Calculations on Al_Zn substitutional defect at the 180° DW on (10-10) in wz-ZnO (zigzag IDB*, defect charge +1 e, 1 defect/201 Å² of domain wall) with r2SCAN+rVV10 (remark: not checked against measurements; uncorrected for its images' field, which can attract the wall) yield a binding energy to the wall (positive if they attract) of 0.122 eV and a size of its energy difference between the two domains of 0.002 eV.
Calculations on As on Si's site next to P on Si's site in α-quartz SiO2 (P3221) (charge +1, spin 1/2, about C1 symmetry, nucleus: O with 1 Si at 1.65 Å and 1 As at 1.72 Å, 1.72 Å from the atom with the most spin) with r2SCAN on HSE06 geometries (remark: this charge is never the stable one; in a test radical the isotropic part was over 25% off the all-electron value) yield an isotropic ¹⁷O hyperfine coupling a of -50.5 MHz and an axial ¹⁷O hyperfine coupling b (A∥ = a + 2b) of -9.21 MHz.
With PBE0-D3(BJ)//ωB97X-D3(BJ), we obtain for the dissociation of gaseous SiF2(NH2) into SiF2 and NH2 (remark: not checked against measurements) a bond dissociation energy at 0 K of 2.65 eV.
Calculations on polar o-HfO2 with 3.12% of the cations replaced by Sr and 1.56% of the O sites left vacant as compensation ((111)-oriented film at -3% epitaxial strain, biaxial, one Hf31SrO63 special quasirandom structure, uniform switching in which polar layers become spacers and vice versa) with LDA (remark: not checked against measurements) yield a switching barrier of 50.2 meV per formula unit, an energy of the reversed state relative to the start, with the dopants left in place of 42.5 meV per formula unit and a spontaneous polarization (half the charge switched along c) of 54.8 μC/cm².